Ba3S2Se (P-3m1)
functional: DFT (PBEsol)
elastic constant C13: 32.80 GPa
elastic constant C33: 67.20 GPa
elastic constant C44: 33.77 GPa
isotropic Poisson ratio (VRH): 0.264
polycrystalline P-wave velocity: 4.066 km s⁻¹
transverse elastic wave velocity in the polycrystal: 2.303 km s⁻¹

BaZn2GaGe (I-4m2), on the lattice of BaAu2GaGe
functional: DFT (PBEsol)
resistivity ρ at 300 K: 39.5 micro-ohm cm

zinc orthotitanate (Pbam), lattice parameters set to Zn2HfO4 values
functional: DSH
calculated band-gap energy: 4.75 eV
experimental value: unstrained Zn2TiO4 (cubic inverse spinel, Fd-3m): optical gap = 3.56 eV (direct Tauc plot, phase assigned within multiphase powder, diffuse reflectance Tauc plot)

PbZnP2 (I-42d), +1% (001) biaxial strain
functional: PET-OMat-S+D3(BJ) (machine-learned potential)
cell volume per atom: 23.8 Å^3/atom

ZrCu2Ga (Fm-3m), -2.25% uniaxial strain along [111], other dimensions held
functional: HSE06 hybrid DFT
calculated band-gap energy: 0.00 eV

alpha-aluminum arsenate
functional: r2SCAN+D4
calculated smallest direct gap: 5.133 eV

NbKS3 (R-3)
functional: MACE-MPA-0 (machine-learned potential)
min. optical phonon freq. at Γ (imag. as negative): 40.40 1/cm

CdNa2Br4 (Cmmm)
functional: PBEsol+D3(BJ)
remark: without LO-TO splitting
highest-frequency Γ mode without LO–TO splitting: 207 1/cm

Pd5Ge2Si3 (P4/mmm), on the lattice of Ru5Ge2Si3
functional: DFT (PBEsol)
ρ_ph(300 K) in the ab plane: 10.82 micro-ohm cm
c-axis electron-phonon resistivity at 300 K: 16.05 micro-ohm cm
electron-phonon coupling strength λ: 0.452
conduction-electron mean free path at 300 K: 8.367 nm

Sn4PtIr (P4/mmm)
functional: DFT-LDA
modulus of rigidity (Hill average): 39.02 GPa
isotropic Young's modulus in the Voigt–Reuss–Hill (VRH) scheme: 106.5 GPa
elastic constant C11: 176.1 GPa
elastic constant C12: 105.3 GPa
elastic constant C13: 107.4 GPa
elastic constant C33: 184.4 GPa

Al3As2Bi (Imm2), on the lattice of Al3As2Sb
functional: MACE-MPA-0+D3(BJ) (machine-learned potential)
min. optical phonon freq. at Γ (imag. as negative): 67.41 1/cm

cesium nitrite (Imm2)
functional: AM05
remark: doubtful
m_h* (harmonic average over directions): 2.798 m₀

LaAuO3 (R-3c)
functional: HSE06 hybrid DFT
ΔE_f: -1.50 eV per atom

Ru3FeCo4 (Im-3m)
functional: HSE06 hybrid DFT
cell volume per atom: 13.0 Å^3/atom

M'-lutetium tantalate, under biaxial strain of +2.4% in the (100) plane, other dimensions fixed
functional: PET-OMat-S (machine-learned potential)
energy relative to the unstrained structure: 13.47 meV/atom
mean in-plane stress σ_∥ (positive = tensile): 7.013 GPa

BeKSb (P-6m2)
functional: AM05
min. optical phonon freq. at Γ (imag. as negative): 89.98 1/cm